Calculated properties

- fluorine substituting for oxygen in amorphous indium gallium zinc oxide (In:Ga:Zn = 5:1:3): hybrid DFT (HSE06) (remark: a learned potential made the glass; not checked against measurements; a lower hop is often missed; one hop doesn't show how mobile it is) site-to-site σ of the lowest single-hop barrier, F moving in charge state +1 0.55 eV